Simulation summary

When polar orthorhombic (Pca21) HfO2 with Ti on 12.5% of the cation sites ((001) film at 0% biaxial strain, one quasi-random Hf28Ti4O64 cell, single domain, axis 1 the long one and 3 along the polarization as counted from fluorite) is calculated with r2SCAN meta-GGA (remark: not checked against measurements), the piezoelectric constant e33 is -2.12 C/m², the piezoelectric constant e31 is -4.03 C/m², the piezoelectric constant e32 is -2.50 C/m², the piezoelectric constant e15 is -0.61 C/m² and the piezoelectric constant e24 is 0.56 C/m². We ran r2SCAN meta-GGA on wurtzite GaN with As on 2.08% of the anion sites (stress-free, Ga48N47As cell, single domain) (remark: not checked against measurements) and found that its piezoelectric constant e33 is 0.69 C/m², its piezoelectric constant e31 is -0.38 C/m², its piezoelectric constant e15 is -0.26 C/m² and its piezoelectric constant e31,f of a clamped film is -0.54 C/m². We ran DFT-LDA on Yb-substituted wurtzite GaN (4.17% cation-site substitution) (fully relaxed, single Ga<sub>46</sub>Yb<sub>2</sub>N<sub>48</sub> SQS, single domain) (remark: not checked against measurements) and found that its piezoelectric constant e33 is 0.91 C/m², its piezoelectric constant e31 is -0.48 C/m², its piezoelectric constant e15 is -0.33 C/m² and its piezoelectric constant e31,f of a clamped film is -0.74 C/m². When polar orthorhombic (Pca21) ZrO2 with Sc on 6.25% of the cation sites and compensating vacancies on 1.56% of the O sites ((001) film at 0% biaxial strain, one quasi-random Zr30Sc2O63 cell, single domain, axis 1 the long one and 3 along the polarization as counted from fluorite) is calculated with r2SCAN meta-GGA (remark: not checked against measurements), the piezoelectric constant e33 is -1.26 C/m², the piezoelectric constant e31 is -1.62 C/m², the piezoelectric constant e32 is -1.71 C/m², the piezoelectric constant e15 is -0.25 C/m² and the piezoelectric constant e24 is 0.71 C/m². We ran r2SCAN+rVV10 on oxygen-doped wurtzite AlN (6.25% of the anion sites) with 2.08% compensating cation vacancies ((0001) film at -1% biaxial strain, Al47N45O3 cell, single domain) (remark: not checked against measurements) and found that its piezoelectric constant e33 is 1.30 C/m², its piezoelectric constant e31 is -0.69 C/m², its piezoelectric constant e15 is -0.39 C/m² and its piezoelectric constant e31,f of a clamped film is -1.04 C/m². We ran DFT (PBEsol) on Ga/Y co-substituted wurtzite AlN with cation-site fractions of 12.5% Ga and 12.5% Y (fully relaxed, single Al<sub>36</sub>Ga<sub>6</sub>Y<sub>6</sub>N<sub>48</sub> SQS, single domain) (remark: not checked against measurements) and found that its piezoelectric constant e33 is 1.72 C/m², its piezoelectric constant e31 is -0.69 C/m², its piezoelectric constant e15 is -0.40 C/m² and its piezoelectric constant e31,f of a clamped film is -1.40 C/m². We ran r2SCAN+rVV10 on Hf<sub>0.5</sub>Zr<sub>0.5</sub>O<sub>2</sub> (polar orthorhombic Pca2₁) doped with Y on 6.25% of the cation sublattice and charge-balanced by vacancies on 1.56% of O sites (ε<sub>biax</sub> = +3%, (111) film, one Hf<sub>15</sub>Zr<sub>15</sub>Y<sub>2</sub>O<sub>63</sub> SQS, monodomain, axes: 1 long, 3 along P (P = 0 in fluorite)) (remark: not checked against measurements) and found that its piezoelectric constant e33 is -1.92 C/m², its piezoelectric constant e31 is -3.38 C/m², its piezoelectric constant e32 is -2.65 C/m², its piezoelectric constant e15 is -0.45 C/m² and its piezoelectric constant e24 is 0.76 C/m². We ran DFT-LDA on hexagonal wurtzite AlN (single-domain (0001) epitaxial film, +2% in-plane biaxial strain) (remark: not checked against measurements) and found that its piezoelectric constant e33 is 2.07 C/m², its piezoelectric constant e31 is -0.56 C/m², its piezoelectric constant e15 is -0.23 C/m² and its piezoelectric constant e31,f of a clamped film is -1.31 C/m². When In-substituted wurtzite AlN (8.33% cation-site substitution) ((0001)-oriented film at +2% biaxial strain, single Al<sub>44</sub>In<sub>4</sub>N<sub>48</sub> special quasirandom structure, monodomain) is calculated with r2SCAN+rVV10 (remark: not checked against measurements), the piezoelectric constant e33 is 1.82 C/m², the piezoelectric constant e31 is -0.48 C/m², the piezoelectric constant e15 is -0.21 C/m² and the piezoelectric constant e31,f of a clamped film is -1.08 C/m². We ran DFT (PBEsol) on wurtzite AlN with Y on 33.3% of the cation sites ((0001) film at -1% biaxial strain, one quasi-random Al32Y16N48 cell, single domain) (remark: not checked against measurements) and found that its piezoelectric constant e33 is 2.00 C/m², its piezoelectric constant e31 is -0.87 C/m², its piezoelectric constant e15 is -0.52 C/m² and its piezoelectric constant e31,f of a clamped film is -2.00 C/m². When wurtzite ZnO with Mg on 4.17% of the cation sites (stress-free, one quasi-random Zn46Mg2O48 cell, single domain) is calculated with HSE06 hybrid DFT (remark: not checked against measurements), the piezoelectric constant e33 is 1.18 C/m², the piezoelectric constant e31 is -0.57 C/m², the piezoelectric constant e15 is -0.44 C/m² and the piezoelectric constant e31,f of a clamped film is -1.14 C/m². When Sb-substituted wurtzite GaN (16.7% cation-site substitution) (fully relaxed, single Ga<sub>40</sub>Sb<sub>8</sub>N<sub>48</sub> SQS, single domain) is calculated with HSE06 hybrid DFT (remark: not checked against measurements), the piezoelectric constant e33 is 0.23 C/m², the piezoelectric constant e31 is -0.05 C/m², the piezoelectric constant e15 is -0.24 C/m² and the piezoelectric constant e31,f of a clamped film is -0.12 C/m². When Zn-substituted wurtzite BeO (41.7% cation-site substitution) (fully relaxed, single Be<sub>28</sub>Zn<sub>20</sub>O<sub>48</sub> SQS, single domain) is calculated with r2SCAN meta-GGA (remark: not checked against measurements), the piezoelectric constant e33 is 0.80 C/m², the piezoelectric constant e31 is -0.36 C/m², the piezoelectric constant e15 is -0.19 C/m² and the piezoelectric constant e31,f of a clamped film is -0.64 C/m². We ran HSE06 hybrid DFT on wurtzite-type AlN with scandium on 25% of the cation sites, segregated to every second (0001) plane (no applied stress or strain, Al<sub>36</sub>Sc<sub>12</sub>N<sub>48</sub> cell, mono-domain) and found that its piezoelectric constant e33 is 1.89 C/m², its piezoelectric constant e31 is -0.62 C/m², its piezoelectric constant e15 is -0.30 C/m² and its piezoelectric constant e31,f of a clamped film is -1.51 C/m². We ran DFT-LDA on oxygen-doped wurtzite Al<sub>0.75</sub>Sc<sub>0.25</sub>N (6.25% of the anion sites) with 2.08% compensating cation vacancies ((0001)-oriented film at -1% biaxial strain, single Al<sub>35</sub>Sc<sub>12</sub>N<sub>45</sub>O<sub>3</sub> special quasirandom structure, monodomain) (remark: not checked against measurements) and found that its piezoelectric constant e33 is 1.99 C/m², its piezoelectric constant e31 is -0.75 C/m², its piezoelectric constant e15 is -0.36 C/m² and its piezoelectric constant e31,f of a clamped film is -1.74 C/m². When Zr-substituted wurtzite Al<sub>0.75</sub>Sc<sub>0.25</sub>N (cation-site fraction 6.25%) with compensating cation vacancies (cation-site fraction 2.08%) ((0001)-oriented film at -3% biaxial strain, single Al<sub>32</sub>Sc<sub>12</sub>Zr<sub>3</sub>N<sub>48</sub> special quasirandom structure, monodomain) is calculated with DFT (PBEsol) (remark: not checked against measurements), the piezoelectric constant e33 is 1.97 C/m², the piezoelectric constant e31 is -0.77 C/m², the piezoelectric constant e15 is -0.46 C/m² and the piezoelectric constant e31,f of a clamped film is -1.83 C/m². We ran r2SCAN meta-GGA on Hf<sub>0.5</sub>Zr<sub>0.5</sub>O<sub>2</sub> (polar orthorhombic Pca2₁) doped with In on 12.5% of the cation sublattice and charge-balanced by vacancies on 3.12% of O sites (zero stress, single Hf<sub>14</sub>Zr<sub>14</sub>In<sub>4</sub>O<sub>62</sub> SQS, single domain, axis 1 ∥ long axis, axis 3 ∥ P (fluorite reference)) (remark: not checked against measurements; functionals disagree widely) and found that its piezoelectric constant e33 is -0.60 C/m². We ran HSE06 hybrid DFT on Ca/Ta co-substituted wurtzite AlN with cation-site fractions of 25% Ca and 12.5% Ta (fully relaxed, single Al<sub>30</sub>Ca<sub>12</sub>Ta<sub>6</sub>N<sub>48</sub> SQS, single domain) (remark: not checked against measurements) and found that its piezoelectric constant e33 is 1.82 C/m², its piezoelectric constant e31 is -0.38 C/m², its piezoelectric constant e15 is -0.28 C/m² and its piezoelectric constant e31,f of a clamped film is -1.74 C/m². We ran DFT (PBEsol) on Ca/Ti co-substituted wurtzite GaN with cation-site fractions of 16.7% Ca and 16.7% Ti ((0001)-oriented film at 0% biaxial strain, single Ga<sub>32</sub>Ca<sub>8</sub>Ti<sub>8</sub>N<sub>48</sub> special quasirandom structure, monodomain) (remark: not checked against measurements) and found that its piezoelectric constant e33 is 1.15 C/m², its piezoelectric constant e31 is -0.47 C/m², its piezoelectric constant e15 is -0.27 C/m² and its piezoelectric constant e31,f of a clamped film is -1.00 C/m². When Hf/C co-substituted wurtzite AlN (8.33% of cation sites Hf, 8.33% of anion sites C) (fully relaxed, single Al<sub>44</sub>Hf<sub>4</sub>C<sub>4</sub>N<sub>44</sub> SQS, single domain) is calculated with r2SCAN meta-GGA (remark: not checked against measurements), the piezoelectric constant e33 is 2.14 C/m², the piezoelectric constant e31 is -0.69 C/m², the piezoelectric constant e15 is -0.23 C/m² and the piezoelectric constant e31,f of a clamped film is -1.37 C/m². When wurtzite Al<sub>0.67</sub>Sc<sub>0.33</sub>N with 2.08% of the anions replaced by P (fully relaxed, single Al<sub>32</sub>Sc<sub>16</sub>PN<sub>47</sub> SQS, single domain) is calculated with HSE06 hybrid DFT (remark: not checked against measurements), the piezoelectric constant e33 is 2.46 C/m², the piezoelectric constant e31 is -0.69 C/m², the piezoelectric constant e15 is -0.23 C/m² and the piezoelectric constant e31,f of a clamped film is -2.18 C/m². When Be/Ti co-substituted wurtzite AlN with cation-site fractions of 25% Be and 25% Ti (fully relaxed, single Al<sub>24</sub>Be<sub>12</sub>Ti<sub>12</sub>N<sub>48</sub> SQS, single domain) is calculated with r2SCAN meta-GGA (remark: not checked against measurements; linear only in small strains), the piezoelectric constant e33 is 2.29 C/m², the piezoelectric constant e31 is -0.27 C/m², the piezoelectric constant e15 is 0.05 C/m² and the piezoelectric constant e31,f of a clamped film is -1.65 C/m². When Hf<sub>0.5</sub>Zr<sub>0.5</sub>O<sub>2</sub> (polar orthorhombic Pca2₁) doped with La on 6.25% of the cation sublattice and charge-balanced by vacancies on 1.56% of O sites (ε<sub>biax</sub> = +3%, (111) film, one Hf<sub>15</sub>Zr<sub>15</sub>La<sub>2</sub>O<sub>63</sub> SQS, monodomain, axes: 1 long, 3 along P (P = 0 in fluorite)) is calculated with DFT (PBEsol) (remark: not checked against measurements), the piezoelectric constant e33 is -2.67 C/m², the piezoelectric constant e31 is -4.59 C/m², the piezoelectric constant e32 is -3.75 C/m², the piezoelectric constant e15 is -0.53 C/m² and the piezoelectric constant e24 is 0.79 C/m². We ran r2SCAN meta-GGA on B-substituted wurtzite GaN (20.8% cation-site substitution) (fully relaxed, single Ga<sub>38</sub>B<sub>10</sub>N<sub>48</sub> SQS, single domain) (remark: not checked against measurements; functionals disagree widely) and found that its piezoelectric constant e33 is 0.10 C/m².